MN15-L run on Mg2Hg2SeS3 (Pm) finished: electron effective mass m* = 0.20 m0
DFT (PBEsol) run on CsI2Tl (#160) finished: electron effective mass m* = 0.37 m0